DFT results

At the OFR2 level, A15 Cr3Pt (space group Pm-3n) (remark: doubtful: it includes the strain energy of another functional's geometry) shows an energy of formation of 0.04 eV per atom.

At the GGA-PBEsol level, Nb₃TaVN₅ (space group Cm) shows an energy of formation of -1.32 eV per atom.

According to HSE06, Al₆As₅Se (space group C2/m) has an energy of formation of -0.37 eV per atom.

According to r2SCAN+rVV10, WCo4Al (space group P-3m1) has an energy of formation of -0.04 eV per atom.

According to r2SCAN+rVV10, Ge2O3 (space group R-3) has an energy of formation of -1.65 eV per atom.

According to MS2, an atomically thin sheet of Nb₂Mo₂O₁₁ (space group R3̄m) (layer count 1) (remark: doubtful: it includes the strain energy of another functional's geometry) has an energy of formation of -2.35 eV per atom.

According to BEEF-vdW, LiRuO₃ (space group Pnma) (remark: doubtful: it includes the strain energy of another functional's geometry) has an energy of formation of -1.30 eV per atom.

According to rVV10, BaAs3 (space group C2/m) (remark: doubtful: it includes the strain energy of another functional's geometry) has an energy of formation of -0.61 eV per atom.